Ca3 Pd4 Si4 (Immm, No. 71) was studied in DFT (r2SCAN), where its states at the Fermi level per eV per atom of its element (Ca 3d) equals 0.29, its states at the Fermi level per eV per atom of its element (Pd 4d) equals 0.23 and its states at the Fermi level per eV per atom of its element (Si 3p) equals 0.50.